crystal & case & method & remark & total electron-impact ionization cross section Q$_{ion}$(15 eV) [Å²] & total electron-impact ionization cross section Q$_{ion}$(20 eV) [Å²] & total electron-impact ionization cross section Q$_{ion}$(30 eV) [Å²] & total electron-impact ionization cross section Q$_{ion}$(50 eV) [Å²] & total electron-impact ionization cross section Q$_{ion}$(70 eV) [Å²] & total electron-impact ionization cross section Q$_{ion}$(100 eV) [Å²] \\
\hline
gaseous SnF3Cl & name: chlorotrifluorotin & binary-encounter-Bethe (BEB) theory on Hartree-Fock orbitals with an ωB97M-V threshold & not checked against measurements & 0.271 & 1.45 & 4.15 & 6.85 & 7.83 & 8.13 \\
gaseous CHF2Cl & name: chlorodifluoromethane & binary-encounter-Bethe (BEB) theory on Hartree-Fock orbitals with an ωB97M-V threshold & not checked against measurements & 0.342 & 1.34 & 3.36 & 5.52 & 6.30 & 6.52 \\
gaseous GaF3(C2H4) & name: (ethylene)trifluorogallium & binary-encounter-Bethe (BEB) theory on Hartree-Fock orbitals with an ωB97M-V threshold & not checked against measurements & 0.199 & 1.39 & 4.42 & 7.71 & 9.02 & 9.55 \\